- Ru (P63/mmc), cleavage through a sheet of Co on Ru sites in the (0001) plane, 3.95 Co per nm² or 1 per 4 primitive cells of the plane, neutral cell, cut between atomic planes 2.13 Å apart: r2SCAN+rVV10 on r2SCAN geometries (remark: not checked against measurements) relaxed work of separation (both faces together) 6.24 J/m²
- monoclinic HfO2 (#14), Ta_Hf–N_i, charge 0, on the O site with 3 Hf at 2.04 to 2.14 Å, atom: N with 1 O at 1.49 Å, 1 Ta at 2.04 Å and 2 Hf at 2.16 to 2.22 Å, part of the defect: PBEsol ΔSCF on r2SCAN geometries (remark: such values missed their lab check) core-level N 1s binding-energy shift (relative to N on O's site at charge -1) 2.61 eV
- bare Mo(110) surface, band of the antisymmetric Co-C stretch of CH bonded to two C and Co (one mode per cell) at the reacting site after the step CoCp(CO)2 → Co(C5H5)(CO)* + CO*, 1.1 nm² cell: r2SCAN+rVV10 (remark: not checked against measurements; the product may have lower forms) infrared intensity (per cell, field normal to the surface) 0.0 km/mol
- BAs (#216), under a constant hydrostatic pressure of 8 GPa, in tension along [100], other stresses relaxed, stress and strain counted from the hydrostatic state: RPBE true tensile stress (at 30% tensile strain) 55.7 GPa, true tensile stress (at 32.5% tensile strain) 55.7 GPa, true tensile stress (at 35% tensile strain) 54.1 GPa